First-principles data

crystal, space group, functional, result
Ca10Al6Si13N30, P1, r2SCAN, average Bader volume of Ca 12.1 Å^3; average Bader volume of Al 3.8 Å^3; average Bader volume of Si 3.3 Å^3; average Bader volume of N 16.7 Å^3
orthorhombic Bi3 Ga1 S6, #36, r2SCAN+rVV10, average Bader volume of Bi 21.9 Å^3; average Bader volume of Ga 13.0 Å^3; average Bader volume of S 27.6 Å^3
orthorhombic O4 Pa1 Rb1 V1, #74, r2SCAN+U, average Bader volume of Rb 24.8 Å^3; average Bader volume of Pa 17.1 Å^3; average Bader volume of V 12.3 Å^3; average Bader volume of O 15.4 Å^3
RbTlTcCl6, P-31c, r2SCAN+rVV10, average Bader volume of Rb 29.7 Å^3; average Bader volume of Tl 33.6 Å^3; average Bader volume of Tc 12.4 Å^3; average Bader volume of Cl 31.3 Å^3
rhombohedral Ba1 Ca2 O8 V2, #166, r2SCAN, average Bader volume of Ba 21.8 Å^3; average Bader volume of Ca 12.4 Å^3; average Bader volume of V 7.2 Å^3; average Bader volume of O 14.4 Å^3
trigonal N2 O1 Ti6, #162, r2SCAN, average Bader volume of Ti 12.9 Å^3; average Bader volume of O 10.1 Å^3; average Bader volume of N 11.4 Å^3
monoclinic C2 Cs2 Hg1 O6, #12, r2SCAN, average Bader volume of Cs 35.8 Å^3; average Bader volume of Hg 22.6 Å^3; average Bader volume of C 3.4 Å^3; average Bader volume of O 16.3 Å^3
monoclinic Li1 Rb1 Se2 Tl1, #12, r2SCAN+rVV10, average Bader volume of Rb 30.6 Å^3; average Bader volume of Li 4.2 Å^3; average Bader volume of Tl 30.6 Å^3; average Bader volume of Se 43.0 Å^3
orthorhombic C1 Co2 Si1 Th1, #63, r2SCAN, average Bader volume of Th 19.0 Å^3; average Bader volume of Co 12.3 Å^3; average Bader volume of Si 15.0 Å^3; average Bader volume of C 11.6 Å^3
Cr2(SO4)3, P21/c, r2SCAN+U, average Bader volume of Cr 7.7 Å^3; average Bader volume of S 3.3 Å^3; average Bader volume of O 14.6 Å^3
orthorhombic Ni2 O8 Pt1 U1, #65, r2SCAN+U, average Bader volume of Ni 8.4 Å^3; average Bader volume of Pt 11.7 Å^3; average Bader volume of U 14.0 Å^3; average Bader volume of O 11.6 Å^3
VMnAlB2, Amm2, r2SCAN, average Bader volume of V 9.8 Å^3; average Bader volume of Mn 11.2 Å^3; average Bader volume of Al 8.9 Å^3; average Bader volume of B 10.0 Å^3
C32H28Cl2CuN4O2, P-1, r2SCAN+rVV10, average Bader volume of N 11.3 Å^3; average Bader volume of H 6.5 Å^3; average Bader volume of Cu 11.0 Å^3; average Bader volume of C 10.0 Å^3; average Bader volume of O 16.6 Å^3; average Bader volume of Cl 32.6 Å^3
rhombohedral F1 La8 P3 Se4, #166, r2SCAN+rVV10, average Bader volume of La 23.5 Å^3; average Bader volume of P 31.3 Å^3; average Bader volume of Se 32.8 Å^3; average Bader volume of F 16.7 Å^3
rhombohedral Ni1 Pt1 Rh2 Sc4, #166, r2SCAN, average Bader volume of Sc 10.3 Å^3; average Bader volume of Ni 19.1 Å^3; average Bader volume of Rh 23.8 Å^3; average Bader volume of Pt 25.5 Å^3
Fr2Ag2TiS4, P42/mcm, r2SCAN+rVV10, average Bader volume of Fr 39.1 Å^3; average Bader volume of Ag 21.9 Å^3; average Bader volume of Ti 9.8 Å^3; average Bader volume of S 30.2 Å^3
monoclinic Ga4 O8 Ti1, #12, r2SCAN, average Bader volume of Ga 7.8 Å^3; average Bader volume of Ti 6.8 Å^3; average Bader volume of O 13.2 Å^3
tetragonal Na2 O4 Ti1 Zn1, #82, r2SCAN, average Bader volume of Na 9.0 Å^3; average Bader volume of Zn 11.3 Å^3; average Bader volume of Ti 8.4 Å^3; average Bader volume of O 17.8 Å^3
triclinic Ag13 Pt2, #2, r2SCAN, average Bader volume of Pt 19.4 Å^3; average Bader volume of Ag 16.5 Å^3
hexagonal Ca2 Pt3 Si1, #194, r2SCAN, average Bader volume of Ca 12.4 Å^3; average Bader volume of Pt 22.7 Å^3; average Bader volume of Si 14.4 Å^3
Y3Ir2In4, P-6, r2SCAN, average Bader volume of Y 16.0 Å^3; average Bader volume of Ir 27.8 Å^3; average Bader volume of In 24.8 Å^3
orthorhombic Ir5 Nb1, #65, r2SCAN, average Bader volume of Nb 10.8 Å^3; average Bader volume of Ir 15.4 Å^3
orthorhombic P2 Zr3, #62, r2SCAN, average Bader volume of Zr 15.8 Å^3; average Bader volume of P 23.2 Å^3
tetragonal In1 Sn2 Y1, #123, r2SCAN, average Bader volume of Y 17.2 Å^3; average Bader volume of In 26.0 Å^3; average Bader volume of Sn 29.4 Å^3
orthorhombic Mg6 Sr1 Zn6, #71, r2SCAN, average Bader volume of Sr 20.1 Å^3; average Bader volume of Mg 8.6 Å^3; average Bader volume of Zn 28.4 Å^3
orthorhombic Ba1 In1 Sn1 Sr1, #38, r2SCAN, average Bader volume of Ba 32.8 Å^3; average Bader volume of Sr 24.4 Å^3; average Bader volume of In 45.5 Å^3; average Bader volume of Sn 50.9 Å^3
orthorhombic Mo1 Sc3, #62, r2SCAN, average Bader volume of Sc 14.8 Å^3; average Bader volume of Mo 44.1 Å^3
Mn3FePd12, P4/mmm, r2SCAN, average Bader volume of Mn 10.8 Å^3; average Bader volume of Fe 10.7 Å^3; average Bader volume of Pd 16.0 Å^3
hexagonal ordered Sc2Ge0.5Si0.5C, #187, r2SCAN, average Bader volume of Sc 10.4 Å^3; average Bader volume of Ge 28.2 Å^3; average Bader volume of Si 27.9 Å^3; average Bader volume of C 17.2 Å^3
monoclinic La6 N1 P2 Te3, #12, r2SCAN+rVV10, average Bader volume of La 23.2 Å^3; average Bader volume of P 31.7 Å^3; average Bader volume of N 20.0 Å^3; average Bader volume of Te 40.4 Å^3
Sr4Nb2O9, C2/c, r2SCAN, average Bader volume of Sr 16.6 Å^3; average Bader volume of Nb 9.1 Å^3; average Bader volume of O 14.5 Å^3
tetragonal Ga1 Pt6 W1, #123, r2SCAN, average Bader volume of W 12.4 Å^3; average Bader volume of Pt 16.3 Å^3; average Bader volume of Ga 11.0 Å^3